DFT results

| compound | space group | case | method | remark | specific surface energy [J/m2] |
|---|---|---|---|---|---|
| hexagonal CoTa | P6_3/mmc, hexagonal | (10-10) facet, film 4.3 angstroms in thickness | HSE06 | doubtful: it includes the strain energy of another functional's geometry | 2.18 |
| monoclinic In2ZnAg4 | C2/m, monoclinic | (001) facet, film 14.6 angstroms in thickness | HSE12s | doubtful: it includes the strain energy of another functional's geometry | 0.54 |
| orthorhombic SnSr2O4 | Cmce, orthorhombic | (110) facet, film 5.2 angstroms in thickness | r²SCAN | - | 1.21 |
| orthorhombic NiSi | Pnma, orthorhombic | (001) facet, film 5.5 angstroms in thickness | PBEsol | - | 2.08 |
| orthorhombic RhTa | Pmma, orthorhombic | (001) facet, film 14.3 angstroms in thickness | r²SCAN | - | 2.52 |
| tetragonal Ir5CrV4 | P4/mmm, tetragonal | (101) facet, film 10.7 angstroms in thickness | r²SCAN+rVV10 | doubtful: it includes the strain energy of another functional's geometry | 3.31 |
| hexagonal Sn2In3NiY3 | P-62m, hexagonal | (10-10) facet, film 13.0 angstroms in thickness | mBEEF | doubtful: it includes the strain energy of another functional's geometry | 0.78 |
| orthorhombic AlScGe | Cmcm, orthorhombic | (010) facet, film 9.8 angstroms in thickness | PET-MAD-S 1.6 (machine-learned potential) | - | 1.36 |
| monoclinic HgCdMgTe3 | Cm, monoclinic | (010) facet, film 9.2 angstroms in thickness | HSEsol | doubtful: it includes the strain energy of another functional's geometry | 0.28 |
| orthorhombic RhMoP | Pnma, orthorhombic | (010) facet, film 3.9 angstroms in thickness | HSE06 | doubtful: it includes the strain energy of another functional's geometry | 2.42 |
| In5Sn6 | C2/m | (110) surface, 10.8 Å film | HSE06 | doubtful: it includes the strain energy of another functional's geometry | 0.34 |
| tetragonal Ru5GeSi4 | P4/mmm, tetragonal | (110) facet, film 8.3 angstroms in thickness | N12 | doubtful: it includes the strain energy of another functional's geometry | 1.93 |
| orthorhombic Zn3Zr2 | Fdd2, orthorhombic | (100) facet, film 4.6 angstroms in thickness | optPBE-vdW | doubtful: it includes the strain energy of another functional's geometry | 1.48 |
| hexagonal Mn2Ge | P6_3/mmc, hexagonal | (10-10) facet, film 3.6 angstroms in thickness | HISS | doubtful: it includes the strain energy of another functional's geometry | 0.32 |
| Hf3TiAs4 | P3m1 | (11-20) surface, 9.3 Å film | HSE06 | doubtful: it includes the strain energy of another functional's geometry | 1.56 |
| orthorhombic PdZrSb | Pnma, orthorhombic | (001) facet, film 4.0 angstroms in thickness | mBEEF | doubtful: it includes the strain energy of another functional's geometry | 1.45 |